Computed values

According to ωB97M-V//r²SCAN+rVV10, Si2H6 on amorphous Al2O3 bearing 7.2 nm⁻² F (molecular adsorbate, areal density 0.90 nm⁻²) (remark: not checked against measurements; one small patch, and a learned potential made the glass; the surface is metastable, as it has a lower form) has an electronic adsorption energy ΔE_ads, exothermic negative of -0.63 eV.
According to HSE06 on r²SCAN geometries, the nearest metal to an H on metal at an O vacancy holding one H (charge +1) in amorphous multicomponent oxide with In, Ga and Zn cations in a mole ratio of 5:1:6 (remark: such values missed their lab check; a learned potential made the glass; some sites include a lasting rearrangement of the glass) has a mean absolute ⁶⁷Zn NQCC (C_Q) across 4 sites where that atom is Zn of 17.4 MHz, a smallest absolute ⁶⁷Zn quadrupole coupling constant C_Q among 4 sites occupied by Zn of 13.0 MHz, a ⁶⁷Zn C_Q magnitude (max of 4 Zn sites) of 21.3 MHz and a ⁶⁷Zn NQCC (C_Q) magnitude scatter (1σ, N = 4 Zn sites) of 3.4 MHz.